First-principles data

Calculations on the (001) surface of La4Y4Sc (I4/mmm) (10.1 Å film) with HSE06 hybrid DFT yield a density of states within about 0.2 eV of the Fermi level of 1.288 states/eV per atom.
With r2SCAN+D3(BJ)-ATM, we obtain for the (101) surface of Rh5Zn (P4/mmm) (5.2 Å film) a density of states within about 0.2 eV of the Fermi level of 1.513 states/eV per atom.
With DFT-LDA, we obtain for the (100) CaNi2P4 surface (Fddd, no. 70) (6.4 Å film) a density of states within about 0.2 eV of the Fermi level of 0.498 states/eV per atom.
With r2SCAN meta-GGA, we obtain for a film, in (110) orientation, of ScIrGa2 (about 8 Å thick (on the ordered crystal's own axes), with Y for the outermost Sc) a density of states within about 0.2 eV of the Fermi level of 0.531 states/eV per atom.